Q: What does optB88-vdW//rev-vdW-DF2 give for scission of surface-bound CH<sub>2</sub>CCH into surface-bound CH<sub>2</sub>C and CH on Ru(0001) (remark: not checked against measurements)?
A: The surface reaction energy ΔE, each adsorbate in its own cell is -0.54 eV.